LAK on r²SCAN geometries gives a Ga atom (bonded to 4 O; 3.52 Å from the defect) at an O vacancy (charge +2; the missing O was bonded to 1 Ga and 2 Zn; nearest metals Ga at 2.2 Å, Zn at 2.4 Å, Zn at 2.6 Å, Ga at 3.2 Å and Ga at 3.5 Å) in amorphous InGaZnO_x (In/Ga/Zn molar ratio 1/4/1) (remark: such values missed their lab check; a learned potential made the glass; includes a lasting rearrangement of the glass) a quadrupole coupling C_Q of ⁷¹Ga of -18.7 MHz. DD-RSH-CAM predicts that the point defect Cr(Zn) in MgZn₃Se₄ (space group P4̄3m) (alloy with ordered site occupancies) (remark: this method missed its lab check on levels) has an emission width at 300 K (electron capture at charge +1) of 0.39 eV. r²SCAN+rVV10//rev-vdW-DF2 gives the reaction CoCp2(g) + CH3CH2OH(g) → Co(s) + 2 CpH(g) + CH3CHO(g) (remark: this method missed its lab check, putting depositions too far uphill) an electronic reaction energy of 0.76 eV, a reaction free energy with each gas at 1 bar (200 °C) of -0.14 eV, a reaction free energy with each gas at 1 bar (300 °C) of -0.30 eV and a reaction free energy with each gas at 1 bar (400 °C) of -0.46 eV. GGA-PBEsol predicts that I atom adsorption on the (0001) surface of ruthenium (Ru) (space group P6₃/mmc) (I at a mid-terrace fcc site, coordinated to 3 terrace Ru atoms, one I every 8.1 Å along the step direction, B-type step (close-packed, triangular microfacet), unreconstructed stepped (011̄9) surface with alternating A/B steps and terraces averaging 10.5 Å wide) has a height above the unrelaxed terrace of 2.13 Å and a shortest I-Ru distance of 2.68 Å.